Simulation summary

Within r2SCAN+rVV10, Mo2 Nb1 Se2 Te4 [R3m] is found to have an average QTAIM atomic volume of Nb of 14.1 Å3, an average QTAIM atomic volume of Mo of 16.0 Å3, an average QTAIM atomic volume of Te of 29.8 Å3 and an average QTAIM atomic volume of Se of 27.4 Å3.
Au2 B1 P1 Pd6 [R-3] was studied in DFT-r2SCAN, where its volume per atom equals 15.1 Å3/atom.
C5 Nb1 Zr4 [I4/mmm] was studied in DFT-r2SCAN (remark: metallic, and in good metals electrons carry most of the heat), where its Wiedemann–Franz estimate of κ$_{e}$ at T = 300 K equals 27 W/(m·K), its B/G ratio equals 1.32, its compressional wave velocity equals 8.51 km s⁻¹, its transverse sound velocity equals 5.22 km s⁻¹, its average elastic wave velocity v$_{m}$ equals 5.76 km s⁻¹, its Debye temp. equals 736 K and its minimum phonon thermal conductivity equals 1.9 W/(m·K).
Ir2 Ni1 Zr1 [P4/mmm] was studied in DFT-r2SCAN, where its ΔH$_{f}$ equals -0.66 eV atom⁻¹.
K3 Mn2 Se6 U1 [C2/m] was studied in r2SCAN+rVV10, where its manganese site moment equals 4.44 μB and its uranium site moment equals 1.53 μB.
Within DFT-r2SCAN, Fe1 S2 Ti6 [P-62m] (remark: metallic, and in good metals electrons carry most of the heat) is found to have a B/G ratio of 1.74, a compressional wave velocity of 7.04 km s⁻¹, a transverse sound velocity of 4.02 km s⁻¹, an average elastic wave velocity v$_{m}$ of 4.46 km s⁻¹, a Debye temp. of 546 K and a minimum phonon thermal conductivity of 1.4 W/(m·K).
Br2 In1 Na1 [Fd-3m] was studied in r2SCAN+rVV10, where its electron band mass equals 0.52 m_0.
Nb4GeC2 [Cmcm] was studied in DFT-r2SCAN, where its 2p-projected electron count per C site in the occupied bands equals 3.2 and its DOS-weighted average of E − E$_{F}$ over occupied C 2p states equals -4.51 eV.
Within r2SCAN+rVV10, C$_{23}$H$_{19}$N$_{3}$S$_{2}$ [C2] is found to have a 3p-projected electron count per S site in the occupied bands of 4.0 and an occupied S 3p band center relative to the valence band maximum of -2.43 eV.
Within DFT-r2SCAN, Sc2Ru3Al [P63/mmc] is found to have a bare Drude plasma energy of 3.40 eV, a minimum principal-axis bare plasma energy ħω_p,min of 3.17 eV, an energy of the lowest plasmon mode of 16.62 eV, a localised surface plasmon Q factor (−ε$_{1}$/ε$_{2}$) for 633 nm light of 0.07, an α$_{s}$ (opaque sample) of 36 % and a visible light transmission (VLT) through a 10 nm film of 17 %.
Within DFT-r2SCAN, As4 Ni2 Rh2 Zr3 [Pm] is found to have an electronic density of states at the Fermi level N(E$_{F}$) of 0.73 per eV per atom.
Within r2SCAN+rVV10, BaSb2S4 [Cmcm] is found to have a ΔH$_{f}$ of -0.91 eV atom⁻¹.
Within DFT-r2SCAN, In1 Li1 O8 Rh4 [F-43m] is found to have an average QTAIM atomic volume of Li of 3.5 Å3, an average QTAIM atomic volume of In of 15.4 Å3, an average QTAIM atomic volume of Rh of 11.9 Å3 and an average QTAIM atomic volume of O of 11.9 Å3.
In1 Mg1 Pd1 Ti1 [P4mm] was studied in DFT-r2SCAN, where its mean imaginary dielectric constant ε₂ due to interband transitions at wavelengths of 800 to 2500 nm equals 30.
Within DFT-r2SCAN, CuNiSnS4 [Imma] is found to have an average QTAIM atomic volume of Cu of 14.1 Å3, an average QTAIM atomic volume of Ni of 10.1 Å3, an average QTAIM atomic volume of Sn of 14.2 Å3 and an average QTAIM atomic volume of S of 22.4 Å3.
Within DFT-r2SCAN, Au2 O3 [Fdd2] is found to have a shear modulus μ of 45.5 GPa, a Young modulus of 119 GPa, a lateral contraction ratio ν of 0.31, a ρ of 11.1 g/cm3, a K of 92.7 GPa and a universal elastic anisotropy index of 1.4. In experiments on it, the density is 10.61 g/cm³.
Within r2SCAN with spin–orbit coupling, Rb2ScV3F12 [R-3m] is found to have a V orbital moment for magnetization along the c axis of -0.022 μB and an orbital magnetic moment of vanadium with spins along the a axis of -0.039 μB.
F8 H2 Pd1 Rb1 [P-1] was studied in DFT-r2SCAN, where its in-plane effective mass of holes equals 7.6 m_0, its DOS effective mass m*$_{DOS}$ (holes) equals 7.5 m_0, its N$_{v}$ at 300 K equals 5.1e+20 cm^-3, its splitting between the top valence band and the next same-spin band equals 0.01 eV and its energy spacing ΔE between the α- and β-spin valence-band tops equals 0.16 eV.
Within r2SCAN+U, CsNaPuF6 [P-31c] is found to have a saturation magnetisation μ_0M_s of 0.23 T.
F1 Nb1 O3 Zn1 [C2/m] was studied in DFT-r2SCAN, where its electron band mass equals 3.00 m_0.
Ac1 Cs3 O8 V2 [P-3m1] was studied in DFT-r2SCAN, where its calculated smallest direct gap equals 3.99 eV and its calculated band gap including spin-orbit coupling equals 3.91 eV.
Within DFT-r2SCAN, Ca3Fe4P4 [I-43m] is found to have a volume per atom of 16.6 Å3/atom.
La3RhGa2 [Pnma] was studied in DFT-r2SCAN, where its average partial charge on lanthanum by Bader partitioning equals 1.22 e, its average partial charge on rhodium by Bader partitioning equals -1.34 e and its average partial charge on gallium by Bader partitioning equals -1.16 e.
Within DFT-r2SCAN, Ag2 In3 Y2 [C2/m] is found to have an orbital-resolved DOS at E$_{F}$ for Y 4d (eV⁻¹ per Y atom) of 0.73, an orbital-resolved DOS at E$_{F}$ for Ag 4d (eV⁻¹ per Ag atom) of 0.051, an orbital-resolved DOS at E$_{F}$ for In 5s (eV⁻¹ per In atom) of 0.029 and an orbital-resolved DOS at E$_{F}$ for In 5p (eV⁻¹ per In atom) of 0.29.